Simulation summary

According to r²SCAN+rVV10, one Na atom on defect-free freestanding single-layer GaSe (remark: this method missed its lab check; may not be converged) has an adsorption energy at the most stable site, relative to the isolated atom (positive = bound) of 0.69 eV, a relative energy of the permeation transition state (reference: isolated atom) of 0.85 eV, an energy at the most stable site relative to bulk Na of 0.44 eV and a formation energy of the pass-through transition state, referenced to bulk Na of 1.98 eV.

At the rev-vdW-DF2 on r²SCAN+rVV10 geometries level, Ni single atom on freestanding 1H-MoS$_{2}$ (monolayer) with a 21.8° tilt grain boundary of 5-7 dislocation cores and S-S bonds (remark: the same calculation in r2SCAN+rVV10 missed its lab check) shows an adsorption energy at the most stable site, relative to the isolated atom (positive = bound) of 5.71 eV, a relative energy of the permeation transition state (reference: isolated atom) of -4.45 eV, an energy at the most stable site relative to an adatom on the pristine sheet of -2.29 eV and an energy of the penetration transition state referenced to the adatom on the pristine sheet of -1.02 eV.

At the HSE06+rVV10 on r²SCAN+rVV10 geometries level, one Mn atom on a free-standing graphene membrane from which one C atom has been removed (remark: the same calculation in r2SCAN+rVV10 missed its lab check) shows an adsorption energy at the most stable site, relative to the isolated atom (positive = bound) of 5.12 eV, a relative energy of the permeation transition state (reference: isolated atom) of -2.29 eV, an energy at the most stable site relative to an adatom on the pristine sheet of -5.09 eV and an energy of the penetration transition state referenced to the adatom on the pristine sheet of -2.26 eV.

According to RPBE on rescaled r²SCAN geometries, the substitutional-interstitial Ti-H pair (Ti on the Cu site) in cubic Cu in Fm$\bar{3}$m (108-site supercell, 3.15 Å apart, sharing 3 host neighbours, H beside 6 Cu) (remark: not checked against measurements) has a binding energy (positive for attraction) of -0.086 eV.

At the RPBE on rescaled r²SCAN geometries level, the substitutional-interstitial Ru-N pair (Ru on the Al site) in cubic Al in Fm$\bar{3}$m (108-site supercell, 3.45 Å apart, sharing 2 host neighbours, N beside 4 Al) (remark: not checked against measurements; takes r2SCAN's k-mesh correction, which is too large for this functional; may not be converged with the k-mesh) shows a binding energy (positive for attraction) of 0.020 eV.

According to r²SCAN+rVV10, a single W adatom on suspended graphene with one C vacancy, biaxially stretched by 2% (remark: this method missed its lab check) has an adsorption energy at the most stable site, relative to the isolated atom (positive = bound) of 8.92 eV, a relative energy of the permeation transition state (reference: isolated atom) of -5.32 eV, an energy at the most stable site relative to bulk W of -0.57 eV, a formation energy of the pass-through transition state, referenced to bulk W of 3.04 eV, an energy at the most stable site relative to an adatom on the pristine sheet of -8.21 eV and an energy of the penetration transition state referenced to the adatom on the pristine sheet of -4.60 eV.

According to RPBE on r²SCAN+rVV10 geometries, Bi single atom + 2 V_S (adjacent, both top layer) in free-standing 1H-MoS$_{2}$ monolayer (remark: the same calculation in r2SCAN+rVV10 missed its lab check) has an adsorption energy at the most stable site, relative to the isolated atom (positive = bound) of 2.11 eV, a relative energy of the permeation transition state (reference: isolated atom) of 4.47 eV, an energy at the most stable site relative to an adatom on the pristine sheet of -2.16 eV and an energy of the penetration transition state referenced to the adatom on the pristine sheet of 4.42 eV.

At the HSE06+rVV10 on r²SCAN+rVV10 geometries level, one Ga atom on a free-standing pristine WSe$_{2}$ monolayer with the trigonal prismatic 1H structure (remark: the same calculation in r2SCAN+rVV10 missed its lab check) shows an adsorption energy at the most stable site, relative to the isolated atom (positive = bound) of 0.90 eV and a relative energy of the permeation transition state (reference: isolated atom) of 2.52 eV.

According to RPBE on r²SCAN+rVV10 geometries, Au single atom + V_S(top) + V_S(bottom), nearest pair, in free-standing 1T-SnS$_{2}$ monolayer (remark: the same calculation in r2SCAN+rVV10 missed its lab check) has an adsorption energy at the most stable site, relative to the isolated atom (positive = bound) of 1.78 eV, a relative energy of the permeation transition state (reference: isolated atom) of -0.84 eV, an energy at the most stable site relative to an adatom on the pristine sheet of -0.91 eV and an energy of the penetration transition state referenced to the adatom on the pristine sheet of 0.03 eV.

At the rev-vdW-DF2 on r²SCAN+rVV10 geometries level, Pt single atom + V_Se(top) + V_Se(bottom), nearest pair, in free-standing 1T-PtSe$_{2}$ monolayer (remark: the same calculation in r2SCAN+rVV10 missed its lab check) shows an adsorption energy at the most stable site, relative to the isolated atom (positive = bound) of 5.75 eV, a relative energy of the permeation transition state (reference: isolated atom) of -4.00 eV, an energy at the most stable site relative to an adatom on the pristine sheet of -2.25 eV and an energy of the penetration transition state referenced to the adatom on the pristine sheet of -0.49 eV.

At the PBEsol on rescaled r²SCAN geometries level, the interstitial-interstitial C–O complex in tetragonal Al$_{2}$Cu in I4/mcm (θ phase structure, 96-site supercell, 4.82 Å apart, sharing no host neighbours, C beside 4 Al, O beside 4 Al) (remark: not checked against measurements; may not be converged with the k-mesh) shows a binding energy (positive for attraction) of 0.013 eV.

According to r²SCAN+rVV10, one Zn atom on a free-standing trigonal-prismatic (1H) MoSe$_{2}$ monolayer missing one Se atom from its upper face (remark: this method missed its lab check) has an adsorption energy at the most stable site, relative to the isolated atom (positive = bound) of 1.34 eV, a relative energy of the permeation transition state (reference: isolated atom) of 2.52 eV, an energy at the most stable site relative to bulk Zn of 0.35 eV, a formation energy of the pass-through transition state, referenced to bulk Zn of 4.21 eV, an energy at the most stable site relative to an adatom on the pristine sheet of -1.14 eV and an energy of the penetration transition state referenced to the adatom on the pristine sheet of 2.72 eV.

According to r²SCAN+rVV10 on rev-vdW-DF2 geometries, one zirconium atom on an unsupported 1H-NbS$_{2}$ monolayer with a pair of sulfur vacancies stacked directly above one another in the two faces (remark: this method missed its lab check; noisy, as this method makes the sheet falsely magnetic; a lower state that displaces an atom of the sheet isn't counted) has an adsorption energy at the most stable site, relative to the isolated atom (positive = bound) of 7.09 eV and an energy at the most stable site relative to an adatom on the pristine sheet of 0.19 eV.

At the HSE06+rVV10 on r²SCAN+rVV10 geometries level, single Nb atom on freestanding monolayer 1H-WSe$_{2}$ with a V_W defect (remark: the same calculation in r2SCAN+rVV10 missed its lab check) shows an adsorption energy at the most stable site, relative to the isolated atom (positive = bound) of 13.90 eV, a relative energy of the permeation transition state (reference: isolated atom) of -5.61 eV, an energy at the most stable site relative to an adatom on the pristine sheet of -12.14 eV and an energy of the penetration transition state referenced to the adatom on the pristine sheet of -3.84 eV.

At the r2SCAN level, the aluminum–oxygen pair, where aluminum replaces silicon and oxygen is displaced from the center of a vacant nickel site, in orthorhombic NiSi in Pnma (MnP type structure, 96-site supercell, 1.85 Å apart, on lattice sites 2.31 Å apart, sharing no host neighbours, O beside 2 Si) (remark: not checked against measurements; may include binding to the vacancy beside O) shows a binding energy (positive for attraction) of 0.671 eV.

According to r²SCAN+rVV10, Ir single atom + 2 V_S (adjacent, both top layer) in free-standing 1H-WS$_{2}$ monolayer (remark: this method missed its lab check) has an adsorption energy at the most stable site, relative to the isolated atom (positive = bound) of 5.79 eV, an energy at the most stable site relative to bulk Ir of 1.80 eV and an energy at the most stable site relative to an adatom on the pristine sheet of -2.98 eV.